First-principles data

We ran hybrid DFT (HSE06) on the (010) face of Sc(NH3)Br3 [P-1] (Br termination above Br and H, from the bulk band edges) and found that its electron affinity (EA) is 3.65 eV.
When the (101) face of Y2Ni2Sn [Immm] (Sn termination above Y) is calculated with DFT (r2SCAN), the workfunction is 4.27 eV.
We ran r2SCAN+U on the (110) face of Ni2Ge3O8 [C2/m] (O termination above O and Ni) and found that its vertical relaxation of surface oxygen (negative towards the centre of the slab) is 0.05 angstrom.
When O on As's site in BaMg5As4 [P-3m1] (site 2d at 1/3 2/3 0.39, in the growth that favours it most) is calculated with r2SCAN with HSE06 band edges, the energy of defect formation with the Fermi level at the gap centre is 1.34 eV.